Computed values

Li adatom on free-standing monolayer InSe by r2SCAN+rVV10 + SOC (remark: a shallow level, mostly set by the cell's size; depends on the cell's size; such values missed their lab check) → transition level ε(0/+) measured from the VBM 1.69 eV, transition level ε(0/+) measured down from the CBM 0.36 eV, vacuum-aligned ε(+1/0) -4.55 eV
a single Ir adatom at a B step (with a triangular microfacet), with Sb in every second site of its edge, of Ir(111) by transition-state theory on PBEsol with r2SCAN+rVV10's prefactor (remark: the same calculation in r2SCAN+rVV10 missed its lab check on barriers; the adatom is metastable, as it's lower once it enters or rearranges the surface; the added element's arrangement is assumed; the prefactor is assumed, and may be tenfold off) → frequency per pathway of exchange descent at the step edge at 25 °C 4000 s⁻¹, frequency per pathway of exchange descent at the step edge at 100 °C 230000 s⁻¹, frequency per pathway of exchange descent at the step edge at 250 °C 2.3e+07 s⁻¹, frequency per pathway of exchange descent at the step edge at 400 °C 3e+08 s⁻¹
SnCl4 adsorption complex on fully NH-terminated TiN(111), the NH sitting in the following N layer positions, coverage 1.08 per nm², intact by r2SCAN+rVV10 (remark: an idealized termination; at best metastable, as a reacted form is lower in r2SCAN+rVV10) → surface distortion energy 0.52 eV, E_def(adsorbate) 4.56 eV, interaction energy of the strained adsorbate and surface in the distortion/interaction analysis -6.57 eV, adsorption energy contribution from nonlocal vdW correlation -0.52 eV, ΔZPE of adsorption -0.02 eV, maximum harmonic frequency of the adsorbate 232 cm-1
amorphous ternary oxide containing indium and gallium in a mole ratio of 1 to 5, O atom (bonded to 3 Ga; 3.33 Å from the defect) at interstitial H (charge +1; as a hydroxyl; nearest metals Ga at 2.3 Å, Ga at 2.4 Å, Ga at 2.5 Å, Ga at 2.8 Å and Ga at 3.4 Å) by r2SCAN (remark: such values missed their lab check; a learned potential made the glass; includes a lasting rearrangement of the glass) → C_Q (e²qQ/h) of ¹⁷O 5.25 MHz, electric-field-gradient (EFG) asymmetry η 0.58
gas-phase reaction SiH2I2 → SiH2I + I by a collision-limit estimate on ωB97M-V//PBE0-D3(BJ) with Lindemann falloff (remark: not checked against measurements) → log10 of the upper limit to the rate constant in s⁻¹ at 300 °C in 100 Pa of N2 -12.5
low-density non-crystalline InGaZnO4 (mass density 4.75 g/cm³), O atom (neighbours Ga at 1.80 Å (which has 4 O), In at 2.16 Å (5 O), In at 2.25 Å (4 O); 3.26 Å from the defect) at an O vacancy (charge +1; the missing O was bonded to 1 In and 2 Zn; nearest metals In at 1.9 Å, Zn at 2.4 Å, Zn at 2.7 Å, Ga at 3.2 Å and Ga at 3.4 Å) by HSE06 on r2SCAN geometries (remark: not checked against measurements; a learned potential made the glass; this form is never the stable one in HSE06) → isotropic hyperfine interaction constant of the ¹⁷O nucleus -65.6 MHz, principal ¹⁷O hyperfine coupling constant of smallest magnitude -53.8 MHz, intermediate-magnitude ¹⁷O A-tensor principal component -54.2 MHz, ¹⁷O hyperfine principal value (largest in magnitude) -88.9 MHz
In2O3 in the amorphous phase, O atom (bonded to 3 In; 3.22 Å from the defect) at interstitial H (charge -1; as a hydroxyl; nearest metals In at 2.7 Å, In at 2.8 Å, In at 2.9 Å, In at 3.0 Å and In at 3.1 Å) by LAK on r2SCAN geometries (remark: such values missed their lab check; a learned potential made the glass; it may ionize in a larger cell; metals trap two of the electrons, and in HSE06 such forms are almost never as stable as charge +1) → C_Q (e²qQ/h) of ¹⁷O 4.19 MHz
Ta in Im-3m, slip by 1/2[1-11] on (110), under 2% tensile biaxial strain in the plane by r2SCAN → length of the slip vector, b 2.920 Å
gas-phase reaction BHBr2 → BBr2 + H by PBE0-D3(BJ) (remark: not checked against measurements) → bond dissociation enthalpy at 298 K 415.0 kJ mol⁻¹, reaction entropy at 298 K and 1 bar 117 J/(mol K)
SiH2Cl2* → SiH2Cl* + Cl* on Si-terminated C54-TiSi2(111) with preadsorbed N(CH3)2 at 3.7 nm⁻², 1.36 nm² cell by optB88-vdW//rev-vdW-DF2 (remark: the same calculation in rev-vdW-DF2 missed its lab check on clean surfaces' barriers; an adsorbed state may be short-lived; it may split as it lands; the layer rearranges into a higher form than its reference, and a lower one may exist) → barrier height from the adsorbed reactant to the transition state 1.05 eV
HMe-amd adsorbed on Ni-terminated δ-Ni2Si(100) (axes b < a < c), HMe-amd: N,N'-dimethylacetamidine by rev-vdW-DF2 (remark: this method missed its lab check on binding energies) → harmonic ΔG_ads at 200 °C, 10 Pa -0.51 eV, harmonic ΔG_ads at 300 °C, 10 Pa -0.21 eV, harmonic ΔG_ads at 400 °C, 10 Pa 0.08 eV
Mo(110), with half a layer of O in threefold hollows (2×1), surface Mo atom (bonded to 2 O and 10 Mo, and to O of the adsorbate; 1.1 Å below the adsorbate-free surface's top heavy atom) beside reacted SiMe3(OMe) (split into C3H9Si (on O) and CH3O (on Mo)), coverage 0.89 per nm² by r2SCAN ΔSCF on r2SCAN+rVV10 geometries (remark: its lab check passed, but had no case like this; other products may be lower) → Mo 3d5/2 core-level binding energy (CLBE, Fermi-level reference, aligned to one measured peak) 228.35 eV, binding energy offset of the molybdenum 3d5/2 photoemission peak from the substrate's own peak 0.46 eV, initial-state contribution to the substrate-referenced molybdenum 3d5/2 binding-energy shift 0.61 eV, Mo 3d5/2 XPS shift due to final-state effects, measured from the substrate's own peak -0.15 eV